Calculated properties

| formula | space group | system | functional | remark | result |
|---|---|---|---|---|---|
| GaN | - | V_N-Li_Ga pair, charge 0, spin 1/2, about Cs symmetry, nucleus: Ga with 4 N at 1.94 to 1.97 Å, 3.08 Å from the atom with the most spin, mean of 2 alike | DFT-HSE06 | this charge is never the stable one; rough, as it's sensitive to the k-mesh; the isotropic part lacks core polarization | principal value of A(⁶⁹Ga) closest to zero 25.5 MHz; ⁶⁹Ga A-tensor eigenvalue of intermediate magnitude 25.8 MHz; principal value of A(⁶⁹Ga) with the greatest magnitude 30.3 MHz |
| shorted FeCAP made of (001)-oriented Pca21 ZrO2 and Mo(110) electrodes | - | 8 cation planes thick, bcc Mo strained to fit the film, abrupt single-domain model, polarization counted from cubic fluorite, polarized from bottom to top, with one O moved from the film's outermost layer into the electrode at the top interface, one per 80 Å², neutral cell | RPBE on r²SCAN+rVV10 geometries | the same calculation in r2SCAN+rVV10 missed its lab check | reaction energy for oxygen transfer from the film into the electrode 2.44 eV |
| gas-phase dissociative ionization PdF(hfac) + e⁻ → PdF + hfac⁺ (rearranged) + 2 e⁻ | - | hfac: hexafluoroacetylacetonato | B2GP-PLYP-D3(BJ)//ωB97X-D3(BJ) | not checked against measurements | E_th (thermochemical, 0 K) 12.93 eV |
| the gas-phase protolysis Ta(OH)I4 + H2O → Ta(OH)2I3 + HI | - | - | ωB97X-D3(BJ) | - | ΔS_r(T = 298 K, P = 1 bar) -8.1 J/(mol K); ΔZPE of reaction -6.9 kJ/mol |
| LaF3(0001) | - | ligand transfer F* + GaCl3 → Cl* + GaFCl2, which hands Cl to a top La atom (originally bonded to 9 F), 1.33 nm² cell | r²SCAN+rVV10 | this method missed its lab check on barriers; a higher saddle may lie on the way; a lower path may exist; a more strongly bound state lies off this path | highest overall barrier between any state and a later state, with the desorption step counted 1.96 eV |
| O vacancy with added H near the interface of SiO2 on Si0.75Ge0.25(001) strained to Si | - | 5.6 angstroms inside the SiO2 (amorphous) from interface 1 | DFT-HSE06 | one site in one model | net spin moment, q = 0 1 μ_B; shortest bond distance from the H atom, to a neighbouring Si, charge state 0 1.469 Å; IAO partial charge on H (charge state 0) -0.19 e; Hirshfeld spin on the main spin-bearing atom, Si, q = 0 0.62 μ_B |
| amorphous Ta3N5 | - | reaction Ta-N + H2S → Ta-SH + H-N of one molecule with one Ta-N bond, at one 2.09 Å bond picked as typical, with the attacked Ta bonded to 5 N, and the leaving N to 4 Ta at angles of 97°, 99° and 148° to the bond, in the product | r²SCAN+rVV10 | a learned potential made the glass; other bonds change too; the attacked bond doesn't fully break | partial charge of the attacked tantalum from Bader analysis 2.47 e; partial charge (Bader) on the leaving N -1.58 e; Bader charge of the molecule-derived S -0.50 e; q_Bader(transferred H) 0.45 e |
| Ni substituting for Ti at the (131) twin boundary in C54 TiSi2 | - | 2.74 solute atoms per nm², with a the shortest axis and c the longest | LAK + Landauer transport | the same calculation in r2SCAN missed its lab check on pure metals' clean boundaries; may not be converged | RA_doped − RA_clean 0.33 fΩ m²; Sharvin-corrected specific resistance 2.24 fΩ m²; ⟨R⟩, average electron reflection probability 58.4 %; G/A (Landauer) 0.2610 ×10¹⁵ S/m² |
| amorphous indium gallium zinc oxide with an atomic ratio of In:Ga:Zn = 5:1:6 | - | O atom (bonded to 3 In and 1 Zn; 3.98 Å from the defect) at an O vacancy holding two H (charge 0; as two H on metals; the missing O was bonded to 4 Zn; nearest metals Zn at 1.9 Å, Zn at 1.9 Å, Zn at 1.9 Å, Zn at 2.2 Å and Ga at 3.5 Å) | LAK on r²SCAN geometries | such values missed their lab check; a learned potential made the glass | NQCC C_Q for ¹⁷O 2.04 MHz |
| gas-phase dissociative electron attachment e⁻ + LaCl3(PMe3) → LaCl2(PMe3) + Cl⁻ | - | - | r²SCAN-D4//ωB97X-D3(BJ) | not checked against measurements | E_th (thermochemical, 0 K) 1.96 eV |
| CO adsorbed on the (110) face of molybdenum with an existing adlayer of 2.3 acac/nm² | - | 1.75 nm² cell, acac: acetylacetonate | rev-vdW-DF2 | the layer has a lower arrangement that the search missed | shortest interfacial C–Mo bond, adsorbate C to surface Mo 2.00 Å; intra-adsorbate C–O bond length 1.19 Å |
| InGaZnO4 (amorphous, low density, 5.24 g/cm³) | - | O atom (bonded to 1 Ga and 2 Zn; 3.03 Å from the defect) at an O vacancy holding two H (charge 0; as two H on metals; the missing O was bonded to 1 In, 1 Ga and 1 Zn; nearest metals Ga at 1.7 Å, Zn at 2.0 Å, In at 2.6 Å, Zn at 3.0 Å and In at 3.6 Å) | HSE06 on r²SCAN geometries | such values missed their lab check; a learned potential made the glass; includes a lasting rearrangement of the glass | NQCC C_Q for ¹⁷O 4.37 MHz |
| amorphous Ga-Zn oxide (Ga:Zn = 1:2) | - | O atom (bonded to 1 Ga and 3 Zn at 1.93 to 2.07 Å), defect-free, quenched sample 7 | r²SCAN with semicore states | such values missed their lab check; a learned potential made the glass | NQCC C_Q for ¹⁷O -1.37 MHz |
| vapor-phase oxidative addition (OA) step Mo(CH2CHCHCH2)2 + Si2H6 → Mo(CH2CHCHCH2)2(SiH3)2 | - | - | ωB97X-D3(BJ) | a species has a lower, rearranged form; the bond is only partly broken in the product | cleaved Si-Si bond distance in the product 2.80 Å; Mayer BO of the ruptured Si-Si bond at the product geometry 0.26; product Mo-Si bond length, shorter new bond 2.32 Å; MBO(Mo-Si), shorter new bond, product 0.94; product-state d(Mo–Si) for the longer new bond 2.49 Å; MBO(Mo-Si), longer new bond, product 0.77 |
| amorphous In-Ga-Zn oxide (In:Ga:Zn = 3:1:1) | - | O atom (bonded to 3 In; to 4 In without the defect; 3.27 Å from the defect) at an O vacancy (charge 0; the missing O was bonded to 2 In, 1 Ga and 1 Zn; nearest metals Ga at 1.4 Å, In at 2.0 Å, In at 2.2 Å, Zn at 2.6 Å and Ga at 3.2 Å) | LAK on r²SCAN geometries | such values missed their lab check; a learned potential made the glass; it may ionize in a larger cell | NQCC C_Q for ¹⁷O 3.81 MHz |
| second transition state in the aqueous cleavage of the Si-O bond of Si(OH)2-O in the ring Si(OH)2O(SiH2O)3 (a cluster model of SiO2) by F⁻ with NH4⁺ | - | 3 further explicit waters, etchant at 1 mol/L, its parts already together, associative path; at this point: Si-O breaks | B3LYP-D4/C-PCM | - | distance between the central Si and the leaving O 2.327 Å; imaginary frequency (absolute value) 196 cm^-1 |
| SiH2Cl2 oxidative addition to [Ru(dmbd)(CO)2] forming [Ru(SiH2Cl)(dmbd)Cl(CO)2] in the gas phase | - | dmbd: 2,3-dimethylbutadiene | ωB97X-D3(BJ) | - | product Mayer bond order for the broken silicon–chlorine bond 0.10 |
| reaction 2 Ni(PF3)4(g) + 3/2 [Al(N(CH3)2)3]2(g) → Ni2Al3(s) + 8 PF3(g) + 9 CH3NCH2(g) + 9/2 H2(g) | - | - | optB88-vdW//rev-vdW-DF2 | this method missed its lab check, putting depositions too far uphill | electronic energy change of the reaction, ΔE 17.16 eV; Gibbs free energy of reaction at 200 °C and 1 bar partial pressure of each gas 1.42 eV; Gibbs free energy of reaction at 300 °C and 1 bar partial pressure of each gas -1.40 eV; Gibbs free energy of reaction at 400 °C and 1 bar partial pressure of each gas -4.20 eV |
| γ-InSe (R3m) with Sn on 2% of the In sites (3.4×10²⁰ cm⁻³) | - | bulk layered crystal, periodic array of neutral dopants, site beside 3 Se and 1 In (in its layer's upper half, along z), at the undoped r2SCAN+rVV10 lattice, site symmetry m, no spin-orbit coupling | LAK on r²SCAN+rVV10 geometries | not checked against measurements; another form is close in energy, and other methods may prefer it | conduction band velocity renormalization v/v_undoped at the nominal Fermi level for one electron per dopant (corrected for Brillouin-zone folding) 0.96; Bloch character of the unfolded conduction band at the filling level for one electron per dopant atom 88 %; contribution of tin orbitals to the conduction band at the hypothetical Fermi surface for one electron per dopant 3.4 %; contribution of the replaced host atom to the conduction band before doping, at the Fermi level for one electron per dopant 0.8 % |
| sphalerite (ZnS) | - | point defect Ge_Zn, μ_tot(q = +2) = 0 μB, μ_tot(q = +1) = 1 μB | DFT-HSE06 | from an extrapolated curve; such barriers missed their lab check, and real ones can be far lower | classical electron capture barrier at charge +2 from the configuration coordinate diagram 0.29 eV |
| 4H-SiC | P63mc, no. 186 | point defect Re_C, 4H phase, Re displaced from the quasi-cubic C site on relaxation, +3 charge state, without phonon-electron scattering, isotropic average | PBEsol (partly with r²SCAN force constants) + T-matrix and Boltzmann transport | the same calculation in r2SCAN missed its lab check on dopants that give free carriers; the defect's scattering is probably a little low; from a small supercell, whose images affect the defect strongly | defect concentration for a 10% reduction in lattice thermal conductivity at 300 K 6.6e+17 cm⁻³; defect concentration for a 50% reduction in lattice thermal conductivity at 300 K 1.4e+19 cm⁻³ |
| Al3Ir | P63/mmc, no. 194 | point defect V_Ir | RPBE + transition-state theory with r²SCAN vibrations | the same calculation in r2SCAN missed its lab check on diffusion in compounds; a lower path may exist; may depend on the cell's size; may not be converged with the cell's size; the crystal distorts easily, so it may depend on the cell | log10 of the basal-plane defect diffusion coefficient in cm²/s at 300 °C -23.8 |
| clean MgO(100) surface | - | ordered monolayer of the alcohol C8H18O (R-OH → RO* + H*, R = octyl, H* on a surface anion), surface density 3.79 molecules per nm², 1 in each cell | optB88-vdW on rev-vdW-DF2 geometries | not checked against measurements; protons moved, so the layer isn't quite the equation's product | reaction energy per molecule relative to the uncoated surface and gas-phase molecules (negative = favorable) -1.59 eV |
| uncovered (0001) face of cobalt | - | surface Co atom (bonded to 9 Co, and to In of the adsorbate; level with the adsorbate-free surface's top heavy atom; one of 2 alike) beside the adsorbed product of the step InMe3 → InMe2* + Me*, adsorbed at a surface density of 1.19 × 10¹⁴ per cm² | PBEsol ΔSCF on r²SCAN+rVV10 geometries | its lab check passed, but had no case like this; the product may have lower forms; about the mean of a spin-split line | cobalt 2p3/2 core-electron binding energy shift (ΔCEBE) from the same level in the substrate -0.13 eV |